We ran GGA-PBEsol on NiPdCo(11-20) surface in P3m1 (film thickness 7.8 Å) and found that its net moment is 1.0 μB/atom.

When Nd2CuO4 in I4/mmm is calculated with GGA-PBEsol, the net moment is 0.8 μB/atom.

We ran LDA on GaMnV2O6 in R3 and found that its net moment is 0.8 μB/atom.

We ran GGA-PBEsol on MnCoSb4 in P2/m and found that its net moment is 0.3 μB/atom.

When a free-standing 2D crystal of 2H-VS2 in P63/mmc (2 monolayers) is calculated with vdW-DF, the net moment is 0.3 μB/atom.

When a free-standing 2D crystal of Cr2VS2Te4 is calculated with GGA-PBEsol, the net moment is 0.2 μB/atom.

When tetragonal FeTe is calculated with rev-vdW-DF2, the net moment is 1.0 μB/atom.

We ran vdW-DF2 on a free-standing 2D crystal of FeLiI4 in C2/m (2 monolayers) and found that its net moment is 0.8 μB/atom.

We ran LDA on a free-standing 2D crystal of VTiP2S6 in C2 (2 monolayers) (remark: doubtful) and found that its net moment is 0.1 μB/atom.

We ran r²SCAN on Co2SrP2(101) surface in I4/mmm (film thickness 10.6 Å) and found that its net moment is 0.0 μB/atom.

When AgNi(11-20) surface in P-6m2 (film thickness 5.5 Å) is calculated with GGA-PBE (remark: doubtful), the net moment is 0.2 μB/atom.

When TaVO4 in I-4m2 is calculated with GGA-PBEsol, the net moment is 0.3 μB/atom.

We ran LDA on dhcp Co in P63/mmc and found that its net moment is 1.6 μB/atom. In the lab, Co (hexagonal) shows a saturation moment per atom of 1.715 μB (saturation moment at 0 K).

We ran GGA-PBE on the (101) surface of Fe2B in I4/mcm (6.4 Å film) and found that its net moment is 1.4 μB/atom.

When Sn6Mn6Y in P6/mmm is calculated with TPSS, the net moment is 1.0 μB/atom.

When the (001) surface of Fe2CoO3 in I4/mmm (6.3 Å film) is calculated with GGA-PBEsol (remark: doubtful), the net moment is 1.8 μB/atom.

When a (11-20) surface slab of TiS (thickness of about 11 Å, with substitution of the outermost S by Te) is calculated with PW91, the net moment is 0.1 μB/atom.

When o-MnYO3(100) surface (film thickness 8.4 Å) is calculated with GGA-PBEsol, the net moment is 0.8 μB/atom.

We ran GGA-PBEsol on L10 GaMn(110) surface (film thickness 15.3 Å) and found that its net moment is 1.4 μB/atom.

We ran r²SCAN on Ni2MnScP2(010) surface in Pmc21 (film thickness 20.6 Å) and found that its net moment is 0.6 μB/atom.

We ran GGA-PBEsol on VMnCr4O8 in F-43m (remark: not the ground state) and found that its net moment is 1.4 μB/atom.

We ran GGA-PBE on NiCoFe2(110) surface in P4/mmm (film thickness 4.1 Å) and found that its net moment is 2.1 μB/atom.

When half-Heusler PtMnSb is calculated with GGA-PBEsol, the net moment is 1.3 μB/atom. In experiments on PtMnSb (F-43m), the saturation moment per atom is 1.38 μB (C1b, 0 K, slowly cooled from 850 C, ordered).

We ran GGA-PBEsol on MnCoFe2(110) surface in P4/mmm (film thickness 3.9 Å) and found that its net moment is 2.5 μB/atom.